crystal & system & method & remark & result \\
\hline
low quartz (silica) & silicon vacancy next to an oxygen vacancy, charge 0, atom: Si with 4 O at 1.61 to 1.69 Å, 1.4 Å from the defect & r²SCAN & the pair came apart as it relaxed & ground-state partial charge on silicon from Bader analysis 3.21 e; Δq_Bader(Si) relative to the pristine bulk -0.02 e \\
clean (010) face of orthorhombic NiSi (Pnma, shortest axis b) & surface Si atom (bonded to 4 Ni and Si, and to O of the adsorbate; 0.1 Å above the adsorbate-free surface's top heavy atom; one of 2 alike) beside reacted CF3COOH (split into OH (on Si) and C2F3O (on Ni and Si)), adsorbed at an areal density of 0.89/nm² & r2SCAN on r2SCAN+rVV10 geometries & the thin slab distorts; the surface is metastable, as it has a lower form; other products may be lower & Bader effective charge of silicon in the ground state 1.24 e; net Bader charge of the core-ionized silicon atom, core-hole charge included 0.55 e \\
amorphous Si3N4 surface with 4.3 NH2 and 4.3 NH groups per nm² & surface Si atom (bonded to 3 N, and to F of the adsorbate; 1.3 Å below the adsorbate-free surface's top heavy atom) beside reacted MoF6 (split into F5Mo (on N) and F (on Si)), adsorbed at an areal density of 0.86/nm² & r2SCAN on r2SCAN+rVV10 geometries & one small patch, and a learned potential made the glass; the surface is metastable, as it has a lower form; other products may be lower & Bader effective charge of silicon in the ground state 3.13 e; net Bader charge of the core-ionized silicon atom, core-hole charge included 3.19 e \\
H/Si(100)-(2×1) (1 ML, one H per dimer atom) & surface Si atom (bonded to H and 2 Si, and to O of the adsorbate; 0.1 Å above the adsorbate-free surface's top heavy atom) beside reacted CO2 (inserted into a surface Si-Si bond), adsorbed at an areal density of 0.85/nm² & r2SCAN on r2SCAN+rVV10 geometries & other products may be lower & Bader effective charge of silicon in the ground state 1.43 e; net Bader charge of the core-ionized silicon atom, core-hole charge included 0.46 e \\